Computed values

Crystal  System  Theory  Remark  ⁶⁷Zn quadrupole coupling constant (C_Q) [MHz]
InGaZnO4 (amorphous, low density, 4.75 g/cm³)  Zn atom (bonded to 4 O; 3.56 Å from the defect) at interstitial H (charge -1; as H on metal; nearest metals Ga at 1.7 Å, In at 2.0 Å, In at 2.4 Å, In at 3.2 Å and Ga at 3.4 Å)  HSE06 on r²SCAN geometries  such values missed their lab check; a learned potential made the glass; usually not the lowest form at this charge  22.3